DFT results

HSE06 predicts that the Si-Zr pair (Si_Hf–Zr_Hf) in Hf1 O2 in Pca2_1 (charge -1, spin 1/2, about C1 symmetry, nucleus: O with 1 Si at 1.68 Å and 2 Hf at 2.17 to 2.22 Å, 1.68 Å from the atom with the most spin) (remark: the electron may be partly the host's own) has an oxygen-17 hyperfine interaction tensor eigenvalue closest to zero of -56.5 MHz, an intermediate-magnitude principal value of the ¹⁷O hyperfine tensor of -57.4 MHz, a ¹⁷O HFC principal value Aii (greatest in magnitude) of -88.9 MHz and a core contribution to the ¹⁷O Fermi contact term of 7.42 MHz.
PBEsol gives the band of the bend of OH bonded to Si (mixed with the Si-O stretch of OH bonded to Si; motion of the slab's own bonds; the 3rd highest in wavenumber of 3 such; one mode per cell) at the reacting site after the step O-H* + Mo(NtBu)2(NMe2)2 → O-Mo(NtBu)2(NMe2)* + HNMe2 on (101)-oriented alpha-cristobalite SiO2 with 4.9 Q3 Si-OH surface sites per nm² (1.6 nm² cell) (remark: such values missed their lab check in r2SCAN+rVV10; the product may have lower forms) an ω_harm of 876 cm^-1.